Simulation summary

Compound; Space group; System; Functional; Computed widest DOS gap near the Fermi level E_F [eV]; Computed HOMO-LUMO gap [eV]; observed
Bi2GeO5; No. 36; -; r2SCAN+rVV10; 2.962; 2.962; Bi2GeO5 (orthorhombic, Cmc21): optical gap 3.35 eV (powder, nanostructure, from absorption edge near 370 nm, nanosheet microflowers, UV-vis diffuse reflectance)
TiPbBa2O6; No. 99; neutral point defect Pb(Ba), supercell size: 40 atoms; HSE; 2.306; 2.306; -